{"compound": "Si", "system": "Cl–Sb complex (Cl_i–Sb_Si), N↑ − N↓ equivalent to 0 μB at q = +2 and 1 μB at q = +1", "method": "HISS", "remark": "one charge is never the lowest (negative U); the pair isn't bound at some charges", "total mass-weighted distortion ΔQ (+2/+1) [amu^½ Å]": 2.32, "max. atomic displacement, +2/+1 [Å]": 0.36}
{"compound": "monoclinic HfO2", "system": "Tc on Hf's site, net spin 3 μB at charge 0 and 2 μB at charge -1", "method": "DD-r²SCAN", "total mass-weighted distortion ΔQ (0/-1) [amu^½ Å]": 1.45, "max. atomic displacement, 0/-1 [Å]": 0.13}